Computed values

At the harmonic transition-state theory on RPBE//rev-vdW-DF2 level, the dissociation of adsorbed NH2N into adsorbed NHN and H on Ru(10-11) shows a log10 k_fwd (s⁻¹) at 200 °C of 3.9, a log10 k_fwd (s⁻¹) at 300 °C of 5.3, a log10 k_fwd (s⁻¹) at 400 °C of 6.3 and a base-10 logarithm of the per-site reverse rate constant in s⁻¹ at 300 °C and unit coverages of 0.7.
According to LAK + Boltzmann transport with a constant mean free path, ScCuSi (space group Pnma) (r2SCAN structure, axes b < a < c) (remark: not checked against measurements) has a relative resistivity change in a transverse magnetic field (orbital effect, averaged over three axes, B times mean free path of 100 T nm) of 2.7 %, a relative resistivity change in a transverse magnetic field (orbital effect, averaged over three axes, B times mean free path of 1000 T nm) of 62 %, an orbital Δρ∥/ρ0 averaged over three axes at Bℓ = 100 T·nm of 0.78 % and an orbital Δρ∥/ρ0 averaged over three axes at Bℓ = 1000 T·nm of 10 %.
According to rev-vdW-DF2, pseudomorphic osmium on vanadium (110) (remark: the same calculation in r2SCAN+rVV10 missed its lab check on wetting) has a formation energy per atom of monolayer 1 relative to the unstrained bulk metal (negative = wetting) of -0.11 eV, an energy change per atom on transferring metal from its unstrained bulk to monolayer 2 of 0.82 eV, an energy change per atom on transferring metal from its unstrained bulk to monolayer 3 of 0.48 eV, an energy per unit area to cover the bare substrate with one monolayer taken from the bulk metal of -0.29 J/m², a first-layer binding energy per atom with respect to isolated gas-phase atoms (positive if bound) of 8.83 eV and an energy of the substrate-capped first monolayer relative to the uncapped overlayer, per film atom of 0.06 eV.
At the DFT-r2SCAN level, a Zn atom (bonded to 4 O; 3.88 Å from the defect) at interstitial H (charge -1; as a hydroxyl; nearest metals Zn at 2.3 Å, Ga at 2.3 Å, In at 2.6 Å, Ga at 2.7 Å and Ga at 3.2 Å) in amorphous InGaZnO4 (a-InGaZnO4) (remark: such values missed their lab check; a learned potential made the glass; it may ionize in a larger cell; metals trap two of the electrons, and in HSE06 such forms are almost never as stable as charge +1; includes a lasting rearrangement of the glass) shows a ⁶⁷Zn quadrupole coupling constant (C_Q) of 43.9 MHz and a quadrupolar asymmetry parameter ηQ of 0.57.
At the LAK on r2SCAN geometries level, an In atom (neighbours O at 2.09, 2.11, 2.13 and 2.13 Å; nearest metal Ga at 3.39 Å; 2.12 Å from the defect) at an O vacancy (charge +1; the missing O was bonded to 3 In; nearest metals In at 2.1 Å, In at 2.1 Å, In at 2.1 Å, Ga at 3.5 Å and In at 3.8 Å) in amorphous mixed oxide of indium, gallium and zinc in the atomic proportions 3:1:1 (remark: a learned potential made the glass; this form is never the stable one in HSE06) shows an atomic s spin population ρs in the PAW sphere of 0.016 electrons, a p spin population ρp inside the atom's PAW sphere of 0.017 electrons and a nd↑ − nd↓ in the atom's PAW sphere of 0.008 electrons.
At the transition-state theory on rev-vdW-DF2//r2SCAN+rVV10 level, the reaction [C5H7O2]* + Mo(PhEt)2 → [C5H7O2]Mo(PhEt)* + PhEt (Mo(PhEt)2 = bis(ethylbenzene)molybdenum) at a full inhibitor layer of acetylacetone (enol) (bound by Hacac + NH2* → C5H7O2* + NH3; 3.4 per nm²), less one molecule per cell, on amorphous Si3N4 with surface densities of 4.3 NH2 and 4.3 NH per nm² (1.16 nm² cell, gas at 10 Pa) (remark: not checked against measurements; from a constrained structure, not a true saddle; its edge-sharing tetrahedra may be unusually reactive; one patch of a glass that a learned potential made; the slab has a lower form; the top may be a constrained point on the way into the layer; with estimated vibrations) shows a lg of the reactive collision probability at the surface at 250 °C of -13.0.
According to DFT (LDA), tetragonal (P42/nmc) ZrO2:Gd with Gd at a cation-site fraction of 12.5% and compensating V_O at an O-site fraction of 3.12% (clamped to the polar phase's (111) plane at -2% biaxial strain, in its own lowest orientation, one quasi-random Zr28Gd4O62 cell) (remark: the same calculation in r2SCAN+rVV10 missed its lab check) has a tr(ε^S)/3 (static, relative) of 32.8, a strain-clamped static relative permittivity normal to the film, c axis at about 55° to the normal of 35.1, a smallest principal component of the clamped static dielectric tensor of 25.7, an intermediate principal clamped static permittivity ε^S of 35.3 and an ε_max^S (static, largest principal value) of 37.6.
At the HSE06+rVV10 on r2SCAN+rVV10 geometries level, single Fe atom on freestanding monolayer 1H-WS2 with an O_S substitutional defect in the upper face (remark: the same calculation in r2SCAN+rVV10 missed its lab check) shows an E_bind at the most favourable binding site, free-atom reference, positive when bound of 0.64 eV, an energy at the top of the pass-through barrier, relative to the atom far from the sheet of 2.68 eV, a lowest-energy-site energy with respect to an adatom on the pristine monolayer of -0.01 eV and an energy at the through-sheet saddle point with respect to an adatom on the defect-free sheet of 3.31 eV.
According to rev-vdW-DF2, the dissociation of adsorbed Al(CH3)2I into adsorbed Al(CH3)2 and I on Cu(111) (remark: this method missed its lab check; no saddle was found on the path; the top lies below the separated reactants or products) has a maximum energy along the proposed reaction path, relative to the adsorbed reactant of 0.08 eV and a highest energy on the proposed pathway, relative to the vapour-phase reactant of -1.57 eV.
At the transition-state theory on rev-vdW-DF2//r2SCAN+rVV10 level, the reaction BuCHCH2 → C6H11* + H* (by C-H scission, on the surface's metal atoms; BuCHCH2 = 1-hexene) on bare TiN(100) (1.16 nm² cell, gas at 10 Pa) (remark: this method missed its lab check on sticking probabilities; assumes that the H is carried off; crowded by its periodic images) shows a log10 of the site-normalized net reaction rate in s⁻¹ at 150 °C, with competing channels neglected of -7.4, a log10 of the site-normalized net reaction rate in s⁻¹ at 250 °C, with competing channels neglected of -6.1, a log10 of the site-normalized net reaction rate in s⁻¹ at 350 °C, with competing channels neglected of -5.2 and a log10 of the site-normalized net reaction rate in s⁻¹ at 450 °C, with competing channels neglected of -4.6.
According to LDA on r2SCAN geometries, the prismatic stacking fault on (11-20) in Si (space group P63/mmc) (with a shift of 1/2[1-101]) (remark: not checked against measurements) has a planar fault energy of 560 mJ/m².
According to a mean-field microkinetic model on r2SCAN+rVV10//rev-vdW-DF2 (worse than guessing on published processes), the thermal ALD cycle MoOCl4 → purge → SiH3Cl → purge for MoSi2 on Si-terminated MoSi2(112) of the tetragonal phase (doses: 10 Pa for 2 s then 100 Pa for 10 s, with 5 s purges) (remark: this model missed its lab check; some by-products' volatility is assumed; saturation is unsure, as dense layers rebuild the surface; no growth of MoSi2, with solid SiO2 favoured; that may be false, as this functional puts deposition too far uphill) has a net areal density of Mo atoms added per cycle at 400 °C of 0.00 atoms/nm² and a net areal density of Si atoms added per cycle at 400 °C of 0.00 atoms/nm².
According to rev-vdW-DF2//r2SCAN+rVV10, the reaction O-[C4H11Si]* + MoCl5 → O-MoCl4* + [C4H11Si]Cl at a full inhibitor layer of butylsilane (bound by SiH3(nBu) + H* → SiC4H11* + H2; 2.7 per nm²) on amorphous Al2O3 with 7.2 OH per nm² (1.11 nm² cell) (remark: not checked against measurements; an unconfirmed saddle; one patch of a glass that a learned potential made; the slab has a lower form) has an apparent activation energy relative to the separated reactants of -0.28 eV and a barrier height measured from the adsorbed state of 0.60 eV.
At the dielectric-dependent range-separated hybrid r2SCAN level, substitutional defect Re_Hf in an unsupported 1T-HfSe2 sheet one monolayer thick shows a preferred charge state when the Fermi level lies at the middle of the band gap of 0.00 e, a highest thermodynamically stable charge state of 0.00 e and a most negative stable charge state of -2 e.
According to HSE06 (partly with r2SCAN force constants) + T-matrix and Boltzmann transport, a Ni_Si center in 3C-silicon carbide (charge -1, 3 unpaired electrons, no free-carrier scattering, 1e20 defects/cm³) (remark: the same calculation in r2SCAN missed its lab check on dopants that give free carriers; the defect's scattering is probably a little low; leaves out scattering by the defect's spin or reorientation; may not be converged in the phonon mesh; from a small supercell, whose images affect the defect strongly) has a relative decrease in lattice thermal conductivity κL at room temperature of 51 % and an excess thermal resistivity at room temperature of 1.9 m K/kW.
At the RPBE//rev-vdW-DF2 level, adsorbed CCHCHCHCCHO on Ir(211) (remark: the same calculation in rev-vdW-DF2 missed its lab check) shows a ΔE_form with CH4, H2O and H2 gases as the energy reference of 8.05 eV.